Simulation summary

| formula | symmetry | system | functional | remark | result |
|---|---|---|---|---|---|
| CH3F_ads on molybdenum (321) | - | - | detailed balance with unit sticking on r²SCAN+rVV10//rev-vdW-DF2 | the same calculation in rev-vdW-DF2 missed its lab check on binding energies | log10 of the desorption rate constant in s⁻¹ (200 °C) 8.6; log10 of the desorption rate constant in s⁻¹ (300 °C) 9.5; log10 of the desorption rate constant in s⁻¹ (400 °C) 10.2 |
| H_i defect in amorphous In-Zn oxide, cation ratio In:Zn = 1:5 | - | mean over samples | HISS | a learned potential made the glass; not checked against measurements; some of its traps are shallow in r2SCAN, and may ionise in a larger cell | transition level below conduction band (+1/-1, between each charge's most stable site) -0.48 eV |
| Pbcn Hf0.5Zr0.5O2 (010) slab in vacuum (6 cation layers) | - | indexed on a 4.9 × 5.7 × 5.2 Å cell, Hf and Zr in alternate planes, bare | r²SCAN+rVV10 | not checked against measurements | surface energy (mean of both faces) 1.6 J/m2; energy relative to the bulk monoclinic (P21/c) phase 568.0 meV per cation; energy of the crystal that it was cut from relative to the bulk monoclinic (P21/c) phase 131.9 meV per cation; magnitude of the difference between its faces' vacuum levels 0.32 eV |
| the gas-phase ion-pair formation e⁻ + IrO2Br → IrO2⁺ + Br⁻ + e⁻ | - | - | ωB97M-V//ωB97X-D3(BJ) | not checked against measurements | thermochemical threshold energy at 0 K 10.20 eV |
| P21/c monoclinic phase of HfO2 with Zn dopants at 9.38% of cation sites and charge-neutralizing O vacancies at 4.69% of sites | - | stress-free, one quasi-random Hf29Zn3O61 cell | DFT-LDA | not checked against measurements | shortest edge of the pseudocubic cell 5.067 Å; middle edge of the pseudocubic cell 5.087 Å; longest edge of the pseudocubic cell 5.225 Å |
| substrate-free ZrO2 film with a thickness of 12 cation layers, cut parallel to the (001) plane of the polar Pca21 crystal | - | polar axis c, bare, faces named by its polarization as cut | r²SCAN+rVV10 | not checked against measurements; the film left that phase as it relaxed, and what it became depends on the search | mean bond length of O bound to 2 cations (at the polarization's positive face) 1.98 Å; mean Bader charge of O bound to 2 cations (at the polarization's positive face) -1.22 e; mean bond length of O bound to 4 cations (at the polarization's positive face) 2.23 Å; mean Bader charge of O bound to 4 cations (at the polarization's positive face) -1.39 e |
| α-quartz SiO2(0001) with 9.7 geminal silanols per nm² | - | etch step (*O)SiF3 + H2S(g) → *OH + SiF3(SH)(g) (H2S breaking the last Si-O back bond; once the site has reacted with 1 HF), 1.44 nm² cell | r²SCAN+rVV10 | not checked against measurements | adsorption energy before reaction (negative if bound) -0.45 eV; reaction energy (from the separated reactants to the separated products) 0.72 eV; reaction energy (from the separated reactants to the adsorbed products, before desorption) 0.22 eV; desorption energy of the gaseous product 0.50 eV |
| gas-phase fragmentation [V(NH2)]⁻ → [NH2]⁻ + V | - | - | ωB97M-V//ωB97X-D3(BJ) | not checked against measurements; a ground state's spin is unsure | dissociation energy at 0 K 3.27 eV |
| reaction Ti(N(CH3)2)3Cp(g) + 2 SiH3N(CH3)2(g) → TiSi2(s) + 5 CH3NCH2(g) + 5/2 C2H4(g) + 3 H2(g) | - | - | ωB97M(2) with measured sublimation enthalpies and rev-vdW-DF2's formation energy of the solid | the same calculation in ωB97M-V missed its lab check | reaction enthalpy at 298 K 6.15 eV |
| A-type La2O3 | - | Na_i center | r²SCAN | a lower state may be missing | unpaired electrons (charge +1) 0.0; unpaired electrons (charge 0) 1 |
| Si2N2O | Cmc2_1 | V_O-Al_Si associate, charge -1, atom: Al with 3 N at 1.85 to 1.87 Å, part of the defect | HSE06 ΔSCF on r²SCAN geometries | such values missed their lab check, which had only other elements | core-level Al 2p binding-energy shift (relative to Al on Si's site at charge -1) 0.15 eV |
| cluster of 3 Pt atoms on graphene | - | unreacted with the surface | GGA-PBEsol | the same calculation in r2SCAN+rVV10 missed its lab check | energy of the heaped or upright form less the flat-lying form -1.14 eV |
| amorphous SiCN:H with a hydrogen content of 39 at.% (simulation cell Si36N22C28H54) | - | reaction Si-N + HCl → Si-Cl + H-N of one molecule with one Si-N bond, at one 1.77 Å bond picked as typical, with the attacked Si bonded to 3 N and 1 C, and the leaving N to 3 Si at angles of 118° and 122° to the bond | r²SCAN+rVV10 | the glass is a bond-switching model; the molecule is no longer intact at the start | zero-point correction to the energy of the molecule beside the bond before it reacts (relative to the free gas and the empty glass) 0.14 eV |
| bare Co(0001) | - | ordered monolayer of the thiol C12H23F3S (R-SH → RS* + ½ H2, R = 12,12,12-trifluorododecyl), 3.17 molecules per nm², 1 per cell | rev-vdW-DF2 | this kind of calculation missed its lab check | monolayer thickness (from the uncoated surface's top atom to the molecules', not counting H) 11.4 Å |
| ZnInGaO4 | R3m | Y_In center, ordered model, neutral | GGA-PBEsol | its small supercell probably lowers the symmetry | on-site force constant of Y (softest direction) 8.5 eV/Å²; on-site force constant of Y (intermediate direction) 17.0 eV/Å²; on-site force constant of Y (stiffest direction) 17.0 eV/Å² |
| amorphous In-Ga-Zn oxide (In:Ga:Zn = 2:2:1) | - | O atom (bonded to 2 Ga and 1 Zn at 1.83 to 2.02 Å), defect-free, quenched sample 1 | LAK on r²SCAN geometries | such values missed their lab check; a learned potential made the glass | quadrupole coupling C_Q of ¹⁷O 4.26 MHz |